compound, symmetry, observed, method, K_0 [GPa]
VMnCa2O6, P21/c, -, r2SCAN, 195
AcAsS, P21/m, -, r2SCAN+rVV10, 74
Ta2WC3, P-3m1, -, r2SCAN, 355
GaNiF7, P21/c, -, r2SCAN+rVV10, 39
NiCo5Sc2B, I4mm, -, r2SCAN, 172
In3Ag8, C2/m, -, r2SCAN, 90
MnO2, Pbca, "MnO2 (pyrolusite, P42/mnm): bulk modulus = 260 GPa (isothermal)", r2SCAN, 217
Ti2Os3Si, Immm, -, r2SCAN, 285
LN-type TiZnO3, -, -, r2SCAN, 195
In4SbTe3, I4/mmm, -, r2SCAN+rVV10, 53
GaIr4Fe2Li, Pmm2, -, r2SCAN, 220
Sn3In3Au6Mg3Li7Na2, P3m1, -, r2SCAN+rVV10, 64